At the HSE06 level, a (001) film of Fe2Pd8Au (about 12 Å thick (on the ordered crystal's own axes), with Ni for the outermost Pd) (remark: doubtful: the cells may be in different spin or electronic states, so their differences needn't come from the stated change) shows a N(E) within ~0.2 eV of E_F of 0.315 states/eV per atom, a spin polarization near the Fermi level of -38.58 % and a maximum local spin moment of 3.814 μB. According to r2SCAN, the (101) surface of Sr2Cu6As5 [I4/mmm] (12.4 Å film) (remark: doubtful: the cells may differ in a second way, such as a distortion that only some of them made, so their differences needn't come from the stated change) has an E_vac − E_F of 4.20 eV.